Simulation summary

- Al4LuS8Sc [C2/m, no. 12]: DFT (PBEsol) computed bandgap energy 0.0 eV
- Ge3Pb4Si3 [Imm2, no. 44]: hybrid DFT (HSE06) average DOS within approximately ±0.2 eV of the Fermi level 0.101 states/eV per atom
- SrZrAs2O8 [C2/m], at 12 GPa: BEEF-vdW computed bandgap energy 3.5 eV
- HfP2Pd2 [P-3m1, no. 164]: DFT (r2SCAN) electrical resistivity at 300 K 25 micro-ohm cm
- CuAlGaS3Br [Cm], +3% shear strain between [001] and [010]: DFT (PBEsol) (remark: doubtful) average high-frequency dielectric constant 6.221, n_∞ (orientational average) 2.494
- CdMgSe2 [R3m, no. 160]: DFT (PBEsol) computed E_g (direct) 1.247 eV
- GdScO3 [Pnma]: B1WC net magnetization 1.4 Bohr magnetons per atom
- Al3GaN2Sb2 [P3m1, no. 156]: sX-LDA computed bandgap energy 0.0 eV
- Al2GaN3 [Imm2, no. 44], under 9 GPa: BEEF-vdW mean atomic volume 11 Å³/atom
- Al2Sn4O11 [P-1]: rVV10 electron effective mass m* 0.26 mₑ
- copper(III) fluoride [R-3c, no. 167], biaxially strained by +2.4% in the (10-10) plane, cell otherwise fixed: DFT (r2SCAN) E(ε) − E(0) 4.939 meV/atom, mean in-plane stress σ_∥ (positive = tensile) 2.766 GPa
- BaO3PtSr [C2/m, no. 12]: BLYP harmonic mean of the directional hole effective masses 1.670 mₑ